{"compound": "lead molybdenum sulfide Chevrel phase(10-11) surface", "method": "r2SCAN meta-GGA", "work function φ [eV]": 4.52}
{"compound": "Hf4CN3", "space_group": "R-3m", "system": "(01-18) surface", "method": "r2SCAN meta-GGA", "work function φ [eV]": 2.33}
{"compound": "CaAuIn₂(130) surface", "space_group": "Cmcm", "method": "r²SCAN+rVV10", "work function φ [eV]": 3.71}
{"compound": "Ag₃HfTe₄(100) surface", "space_group": "P-43m", "method": "r2SCAN meta-GGA", "work function φ [eV]": 5.06}